Calculated properties

K3TaSeTe3 in R3m (+0.5% uniaxial strain along [0001]) was studied in DFT-PBEsol, where its mean atomic volume equals 36.4 Å^3/atom.
Within DFT-r2SCAN, ordered InGa0.5Al0.5O3 in Cm ((010) plane strained biaxially by +1%, remaining dimensions unchanged) is found to have a computed E_gap of 2.33 eV.
NaLiSc2S4 in P3m1 was studied in GW (G0W0@r2SCAN), where its computed Eg (direct) equals 4.150 eV.
Cr4Mn2CAs in P-3m1 was studied in HISS, where its mean atomic volume equals 11.0 Å^3/atom.
Within DFT-r2SCAN, LaYAl2O6 in P-3m1 is found to have a unit-cell edge length a of 3.578 Å, a c of 11.37 Å, a density of 4.979 g/cm^3 and an average nearest-neighbor distance of 1.944 Å.
CaAgBi in P63mc (at a pressure of 4 GPa) was studied in DFT-r2SCAN, where its mean atomic volume equals 24.8 Å^3/atom.
Sr2Ta2O7 in Cmc21 ((001)-plane biaxial strain: +3%) was studied in DFT-r2SCAN, where its longest center-to-vertex distance in the Sr coordination polyhedron equals 2.939 Å and its lattice strain perpendicular to the (001) planes equals -1.943 %.
IrCu7 in P-6m2 was studied in SevenNet-0 (machine-learned potential), where its lowest q = 0 optical phonon frequency ν_opt (minus sign if imaginary) equals -60.61 cm⁻¹.